Computed values

[RPBE//rev-vdW-DF2] Mo(CH3)F5 adsorbed on Mo(111) (remark: the same calculation in rev-vdW-DF2 missed its lab check): formation energy ΔEf with respect to solid molybdenum and gaseous CH4, HF and H2 = -2.62 eV
[RPBE//rev-vdW-DF2] TaCp(CO) adsorbed on N-terminated ε-TaN(10-11) (remark: the same calculation in rev-vdW-DF2 missed its lab check): formation energy ΔEf with respect to solid tantalum and gaseous CH4, H2O and H2 = 5.77 eV